low-density amorphous structure of InGaZnO4 at 5.24 grams per cubic centimetre, O atom (neighbours Ga at 1.83 Å (which has 4 O), Zn at 1.90 Å (3 O), In at 2.08 Å (6 O); 2.93 Å from the defect) at an O vacancy (charge 0; the missing O was bonded to 2 Ga and 2 Zn; nearest metals Ga at 1.5 Å, Ga at 1.6 Å, Zn at 2.5 Å, Zn at 3.3 Å and Zn at 3.6 Å) by LAK on r²SCAN geometries (remark: such values missed their lab check; a learned potential made the glass) -> C_Q(¹⁷O) 3.72 MHz, quadrupolar asymmetry parameter η_Q 0.55